We ran DFT-r2SCAN on a neutral vacancy on the Zn sublattice (next to 2 Ni and 9 Zn) in NiZn6 in Cmcm, #63 (28 atoms/cell) and found that its average nearest-neighbor outward relaxation at the defect site is -0.135 Å and its maximum host-atom displacement Δr_max is 0.670 Å. We ran DFT-PBEsol on a neutral Ag antisite on the Y site in Y2AgGa9 in P4/mmm, #123 (24 atoms/cell) and found that its average nearest-neighbor outward relaxation at the defect site is -0.045 Å and its maximum host-atom displacement Δr_max is 0.960 Å. We ran DFT-r2SCAN on a neutral vacancy on the In sublattice in In6GaN7 in R-3, #148 (28 atoms/cell) and found that its average nearest-neighbor outward relaxation at the defect site is 0.191 Å and its maximum host-atom displacement Δr_max is 0.254 Å. When a neutral vacancy on the Au sublattice in LaIrAuAl5 in Imm2, #44 (32 atoms/cell) is calculated with DFT-r2SCAN, the average nearest-neighbor outward relaxation at the defect site is -0.082 Å and the maximum host-atom displacement Δr_max is 0.250 Å. When a neutral vacancy on the Se sublattice (next to 3 Hg and 1 Zn) in HgZnSe2 in Pmn2_1, #31 (32 atoms/cell) is calculated with DFT-PBEsol, the average nearest-neighbor outward relaxation at the defect site is -0.407 Å and the maximum host-atom displacement Δr_max is 0.763 Å. We ran DFT-r2SCAN on a neutral vacancy on the Mo sublattice in MoRu4Al3 in I4/mmm, #139 (32 atoms/cell) and found that its average nearest-neighbor outward relaxation at the defect site is -0.041 Å and its maximum host-atom displacement Δr_max is 0.089 Å. When a neutral Pt vacancy (5-fold site) in Sr2RuPt3Ge4 in P-4m2 (30-atom cell) is calculated with DFT-r2SCAN, the average nearest-neighbor outward relaxation at the defect site is -0.110 Å and the maximum host-atom displacement Δr_max is 0.184 Å. We ran DFT-r2SCAN on a neutral vacancy on the Mg sublattice (site 1 of 3) in Mg3TaIr4 in P4/mmm, #123 (32 atoms/cell) and found that its average nearest-neighbor outward relaxation at the defect site is -0.030 Å and its maximum host-atom displacement Δr_max is 0.030 Å. We ran DFT-r2SCAN on a neutral vacancy on the Sr sublattice (site 1 of 2) in Sr3TiAl2O9 in P-3m1, #164 (45 atoms/cell) and found that its average nearest-neighbor outward relaxation at the defect site is 0.054 Å and its maximum host-atom displacement Δr_max is 0.084 Å. We ran DFT-r2SCAN on a neutral Si vacancy in Pd5Si in Cmcm (36-atom cell) and found that its average nearest-neighbor outward relaxation at the defect site is 0.001 Å and its maximum host-atom displacement Δr_max is 0.197 Å. When a neutral vacancy on the Ga sublattice in MgPt2Zn2Ga2 in R-3m, #166 (28 atoms/cell) is calculated with DFT-r2SCAN, the average nearest-neighbor outward relaxation at the defect site is 0.078 Å and the maximum host-atom displacement Δr_max is 0.347 Å. We ran DFT-r2SCAN on a neutral Ga antisite on the P site (site 2 of 5) in In3Ga4P5As2 in Cm, #8 (42 atoms/cell) and found that its average nearest-neighbor outward relaxation at the defect site is 0.038 Å and its maximum host-atom displacement Δr_max is 0.077 Å. When a neutral vacancy on the Se sublattice (next to 4 Zn) in Cd2Zn3S3Se2 in Imm2, #44 (30 atoms/cell) is calculated with DFT-PBEsol, the average nearest-neighbor outward relaxation at the defect site is -0.291 Å and the maximum host-atom displacement Δr_max is 0.771 Å. When a neutral Hf antisite on the Sc site in Ba3Sc2HfO9 in P-3m1, #164 (30 atoms/cell) is calculated with DFT-r2SCAN, the average nearest-neighbor outward relaxation at the defect site is -0.028 Å and the maximum host-atom displacement Δr_max is 0.037 Å. We ran DFT-PBEsol on a neutral Y antisite on the In site in YInGeS4 in P2_1, #4 (28 atoms/cell) and found that its average nearest-neighbor outward relaxation at the defect site is -0.245 Å and its maximum host-atom displacement Δr_max is 0.965 Å. When a neutral vacancy on the In sublattice (site 1 of 3) in Au2In3Sn in P-4m2, #115 (24 atoms/cell) is calculated with DFT-r2SCAN, the average nearest-neighbor outward relaxation at the defect site is 0.020 Å and the maximum host-atom displacement Δr_max is 0.119 Å. We ran DFT-r2SCAN on a neutral vacancy on the Ru sublattice (11-fold site) in ScRu6P4 in P-6m2, #187 (33 atoms/cell) and found that its average nearest-neighbor outward relaxation at the defect site is -0.063 Å and its maximum host-atom displacement Δr_max is 0.241 Å. We ran DFT-r2SCAN on a neutral Al antisite on the Ga site (site 3 of 3) in Ga3AlNAs3 in Pm, #6 (32 atoms/cell) (remark: doubtful: the result may have an error that comes from the set-up or the analysis) and found that its average nearest-neighbor outward relaxation at the defect site is -0.041 Å. We ran DFT-r2SCAN on a neutral Sc-on-Pd antisite in Sc5PdGa4 in P4/mmm (40-atom cell) and found that its average nearest-neighbor outward relaxation at the defect site is 0.127 Å and its maximum host-atom displacement Δr_max is 0.222 Å. When a neutral vacancy on the Si sublattice in V5RhSi2 in P-4m2, #115 (32 atoms/cell) is calculated with DFT-r2SCAN, the average nearest-neighbor outward relaxation at the defect site is -0.026 Å and the maximum host-atom displacement Δr_max is 0.067 Å. When a neutral vacancy on the Au sublattice in PdAu2Ag5 in Pbam, #55 (32 atoms/cell) is calculated with DFT-r2SCAN, the average nearest-neighbor outward relaxation at the defect site is -0.035 Å and the maximum host-atom displacement Δr_max is 0.142 Å. We ran DFT-PBEsol on a neutral Sb antisite on the In site (site 2 of 4) in In6AsSb5 in Amm2, #38 (24 atoms/cell) and found that its average nearest-neighbor outward relaxation at the defect site is 0.051 Å and its maximum host-atom displacement Δr_max is 0.511 Å. When a neutral vacancy on the Te sublattice (site 1 of 2) in Hf3SSe3Te2 in P3m1, #156 (36 atoms/cell) is calculated with r2SCAN+D3(BJ), the average nearest-neighbor outward relaxation at the defect site is -0.029 Å and the maximum host-atom displacement Δr_max is 0.055 Å. When a neutral vacancy on the Ta sublattice in Cr3Si-type Ta3Pt (32 atoms/cell) is calculated with DFT-r2SCAN, the average nearest-neighbor outward relaxation at the defect site is -0.029 Å and the maximum host-atom displacement Δr_max is 0.143 Å.